Computed values

Task: estimate the DD-RSH-CAM result for a substitutional silicon impurity at the zinc site in ordered Mg₀.₅Zn₀.₅Se (P-4m2) (chemically ordered alloy).
Answer: highest stable charge 2 e and lowest stable charge 0.00 e

Task: estimate the r2SCAN+rVV10 result for Ti(OiPr)4 adsorbed on bare Ti(0001) (adsorbed without dissociation, 0.64/nm²) (remark: this method missed its lab check; partly dissociated, with a bond stretched by over 18%; the slab's magnetism is unchecked; the slab's magnetism is probably much exaggerated; at best metastable, as a reacted form is lower in r2SCAN+rVV10).
Answer: adsorption energy (negative if bound) -4.83 eV

Q: What does HSE06 on r2SCAN geometries give for the Mo recoil in Mo1 S2 (2H polytype, bonded to 6 S, 150-atom supercell at 0 K, r2SCAN+rVV10 lattice, recoil along [-1 0.52 0.48 0.11], 36° off a bond direction, passing 0.9 Å from the Mo atom 3.0 Å ahead, single trajectory at 32.6 eV recoil) (remark: not checked against measurements)?
A: The potential energy over the perfect crystal's (at the trajectory's highest frame) is 25.02 eV.

Q: What does r2SCAN+rVV10 give for one Kr atom in MgAl₂O₄ with an amorphous structure (at one cell's bottleneck, in a ring of 5 Al, 1 Mg and 6 O atoms, centred 1.3 Å from the nearest atom of the undisturbed glass, closest contact Kr to O 2.50 Å, at the transition state) (remark: a learned potential made the glass; bonds of the glass change; a lower path may be missing)?
A: The harmonic wavenumber of the guest with the glass held still (highest mode) is 230 cm-1 and the harmonic wavenumber of the guest with the glass held still (2nd highest mode) is 140 cm-1.

Task: estimate the rev-vdW-DF2 result for N* on Cu(111) (weakest-bound of 5 N_ads per cell (9.9 nm⁻²), lowest-energy site, the rest coadsorbed) (remark: the layer reconstructs the surface, and other reconstructions may be lower; metastable, as a structure with two adatoms bonded lies lower).
Answer: vibrational frequency of N in the fixed host (lowest of three modes) 435 cm⁻¹, vibrational frequency of N in the fixed host (middle of three modes) 461 cm⁻¹ and vibrational frequency of N in the fixed host (highest of three modes) 528 cm⁻¹

Q: What does HSE give for Ca on Y's site next to N on O's site in cubic Y2O3 (Ia-3) (in its lowest form at each charge) (remark: the supercell may bias an open shell's anisotropy; not checked against measurements)?
A: The change in formation energy at a hydrostatic volume change of -1.5% (charge +1, Fermi level at the valence band top) is 60 meV, the change in formation energy at a hydrostatic volume change of +1.5% (charge +1, Fermi level at the valence band top) is -66 meV, the change in formation energy at -2% biaxial strain in the (001) plane in the most favourable orientation (charge +1, Fermi level at the valence band top) is -157 meV, the change in formation energy at +2% biaxial strain in the (001) plane in the most favourable orientation (charge +1, Fermi level at the valence band top) is -179 meV, the change in formation energy at -1% strain under uniaxial stress along [110] in the most favourable orientation (charge +1, Fermi level at the valence band top) is -67 meV and the change in formation energy at +1% strain under uniaxial stress along [110] in the most favourable orientation (charge +1, Fermi level at the valence band top) is -47 meV.

Q: What does HSE06 ΔSCF on r2SCAN+rVV10 geometries give for a C atom (in C2H5; bonded to 3 H and C; one of 2 alike) of the adsorbed product of the step ZnEt* → Zn* + Et* (earlier: ZnEt2 dissociates at its bond to Et) on clean Ge(100)-p(2×2) with buckled dimers (at a coverage of 0.78/nm²) (remark: not checked against measurements; the product may have lower forms)?
A: The core-level C 1s binding-energy shift (relative to C bonded to 3 H and C in gaseous ZnEt2) is -0.87 eV.

Task: estimate the LAK on r2SCAN geometries result for an O atom (bonded to 2 In and 2 Zn; 2.83 Å from the defect) (the lower in coupling of 2 such) at an O vacancy holding one H (charge -1; as H on metal; the missing O was bonded to 1 In and 3 Zn; nearest metals Zn at 1.9 Å, Zn at 2.1 Å, In at 2.3 Å, Zn at 2.4 Å and Zn at 2.8 Å) in amorphous oxide of In and Zn in the atomic ratio 1:2 (remark: such values missed their lab check; a learned potential made the glass; it may ionize in a larger cell; metals trap two of the electrons, and in HSE06 such forms are almost never as stable as charge +1).
Answer: quadrupole coupling C_Q of ¹⁷O -1.51 MHz

Task: estimate the r²SCAN result for the W-doped Σ3 (112)[1-10] symmetric tilt grain boundary of fcc Ir (on Ir sites, solute coverage 2.76 atoms/nm²) (remark: the solute's site lies off the boundary plane).
Answer: shortest W-Ir distance 2.64 Å, Bader charge of the W solute 1.35 e and expansion normal to the boundary, relative to the clean one 0.01 Å

Q: What does transition-state theory with Eckart tunneling on r2SCAN-D4//ωB97X-D3(BJ) give for the gas-phase oxidative-addition pathway from CoH(PF₃)₃ + NH₃ to CoH₂(NH₂)(PF₃)₃ (remark: the same calculation in ωB97M-V missed its lab check on rates; a lower saddle may exist; needs a change of spin, so may be far slower; may be far slower at low pressure; the pair may be trapped as a complex; a path in another spin may be far faster)?
A: The log10 of the rate constant in cm³ molecule⁻¹ s⁻¹ (100 °C, quintet path, high-pressure limit) is -61.2, the log10 of the rate constant in cm³ molecule⁻¹ s⁻¹ (200 °C, quintet path, high-pressure limit) is -50.8, the log10 of the rate constant in cm³ molecule⁻¹ s⁻¹ (300 °C, quintet path, high-pressure limit) is -44.0 and the log10 of the rate constant in cm³ molecule⁻¹ s⁻¹ (400 °C, quintet path, high-pressure limit) is -39.2.

Task: estimate the LAK on r2SCAN geometries result for the O atom (of those within 4 Å) whose 1s level changes most at an O vacancy holding one H (charge -1; with two electrons trapped on metals) in amorphous oxide of In and Zn in the atomic ratio 1:5 (remark: such values missed their lab check; a learned potential made the glass; most sites may ionize in a larger cell; some sites include a lasting rearrangement of the glass; most sites are probably less stable than at charge +1).
Answer: size of the quadrupole coupling C_Q of ¹⁷O (mean over the 6 sites where it's bonded to 4 Zn) 2.59 MHz

Task: estimate the r²SCAN result for a substitutional nitrogen impurity at the arsenic site paired with a substitutional tin impurity at the gallium site in As1 Ga1 (trigonal C_3v center, charge q = -1).
Answer: mean distance from N to 3 Ga neighbours (for the defect's N, 64-site cell, one k-point) 1.971 Å and net spin moment 0 μB

Q: What does r2SCAN+rVV10 give for tetragonal (P42/nmc) HfO2 with Y on 6.25% of the cation sites and Ta on 6.25% of the cation sites (clamped to the polar phase's (001) plane at 0% biaxial strain, in its own lowest orientation, one quasi-random Hf28Y2Ta2O64 cell) (remark: the tetragonal cell is distorted, and is tetragonal only on average)?
A: The mean bond length of Y is 2.302 Å, the effective coordination number of Hf is 6.4 and the mean bond length of Ta is 1.958 Å.

Q: What does rev-vdW-DF2 give for Al(CH₃CH(CH₂)CH₃)F₂ adsorbed on the Al-terminated (110) surface of D0₂₃ ZrAl₃?
A: The zero-point energy change on adsorption is -0.02 eV, the net Bader charge on the adsorbate is -1.11 e, the work function change on adsorption (one adsorbate per 1.47 nm²) is 0.00 eV and the highest harmonic wavenumber of the adsorbate is 3003 cm-1.

Task: estimate the r2SCAN+rVV10//rev-vdW-DF2 result for the sublimation Ga2(C5H9O2)2(C4H9)4(s) → Ga2(C5H9O2)2(C4H9)4(g) (C5H9O2 has SMILES [O-]CC1CCCO1, C4H9 has SMILES [CH2-]C(C)C) (molecular crystal, space group P-1, 1 formula unit per primitive cell, hypothetical packing copied from the Al analogue) (remark: the same calculation in rev-vdW-DF2 missed its lab check on differences between like compounds).
Answer: static sublimation energy (no vibrations) 174.1 kJ/mol and sublimation enthalpy at 298 K 171.5 kJ/mol

Task: estimate the DD-r2SCAN result for nitrogen in an interstitial position in baddeleyite (ZrO₂) (N↑ − N↓ equivalent to 1 μB at q = 0 and 0 μB at q = -1, higher-lying local minimum at q = 0) (remark: one charge is never the lowest (negative U)).
Answer: mass-weighted displacement ΔQ between the charge states (0/-1) 3.12 amu^½ Å and largest displacement of an atom between the charge states (0/-1) 0.34 Å

Task: estimate the r²SCAN result for N diffusion along the coincidence interface of Ru(0001) with β-Si3N4(0001) (periodic interface cell with 25:3 surface cells, 30° between the lattices, Si₃N₄ strain 2.6% × 2.6%) (remark: this method missed its lab check; an idealized interface).
Answer: segregation energy from its most stable site in bulk Ru (negative if bound) -2.44 eV

Q: What does PBEsol on r2SCAN geometries give for vacancy-mediated calcium diffusion in Ni2 Si1 (Pnma) (at a Ni lattice site with a paired Ni vacancy, cell axes ordered b < a < c) (remark: the same calculation in r2SCAN missed its lab check; an upper bound)?
A: The activation energy of diffusion at a fixed vacancy concentration is 1.24 eV.

Q: What does ωB97M-V/C-PCM//B3LYP-D4 give for the aqueous reaction H6F2O4Si4 (SMILES F[Si]1(F)O[SiH2]O[SiH2]O[SiH2]O1) + H3PO4 → SiF2(OP(O)(OH)2)(OSiH2OSiH2OSiH2OH) (pure water as a continuum only, non-dissociated solutes at 1 mol/L) (remark: checked against only a few measurements)?
A: The Gibbs energy of reaction at 25 °C is 38.2 kJ/mol.

Q: What does PBEsol on r2SCAN geometries give for an excess In atom in non-crystalline Ta₄₀W₃₅Si₂₅ (largest interstitial voids as initial sites, relaxed, arithmetic mean over sites) (remark: the same calculation in r2SCAN missed its lab check; a learned potential made the glass; some hops end in hardly any well; an estimate, as the glass settled further at some sites; single hops understate the barrier to diffusion)?
A: The solution energy at the easiest hop's saddle (against bulk In) is 3.57 eV.

Q: What does r2SCAN+rVV10 give for O1 Sn1 (P4/nmm) (litharge structure, in tension along [001], other stresses relaxed) (remark: this method missed its lab check)?
A: The ideal tensile strength (first peak of the true stress) is 1.98 GPa and the ratio of the ideal strength to the Young's modulus is 0.070.

Q: What does RPBE give for a single Pt adatom at a close-packed step of Nb(110) (remark: the same calculation in r2SCAN+rVV10 missed its lab check on metal adatoms; the slab's magnetism may be an artefact)?
A: The adsorption energy at the step's foot, from the free atom (negative if bound) is -6.461 eV.

Task: estimate the r2SCAN+rVV10//rev-vdW-DF2 result for Al(N(CH₃)₂)F₂ adsorbed at the Al/Ru-terminated (110) face of RuAl (remark: the same calculation in rev-vdW-DF2 missed its lab check on binding energies; the slab's lower magnetic state isn't used).
Answer: harmonic free energy of adsorption at 10 Pa (200 °C) -1.19 eV, harmonic free energy of adsorption at 10 Pa (300 °C) -0.91 eV and harmonic free energy of adsorption at 10 Pa (400 °C) -0.63 eV

Q: What does HSE give for an As dangling bond (backed by one Al, one Ga and one In) near the interface of Al₂O₃ on As-terminated In₀.₅Ga₀.₅As(001) (1.0 Å into the In0.5Ga0.5As from interface 2, the lower As-terminated (001) face of In0.5Ga0.5As against Al2O3, total charge 0, reaction: As-H + NH3 → As-NH2 + H2) (remark: one path at one site in one model; an end point may not be fully relaxed; the path dips below its end; not checked against measurements)?
A: The energy of the final state relative to the neutral passivated site alone and NH3 in the gas is 1.74 eV.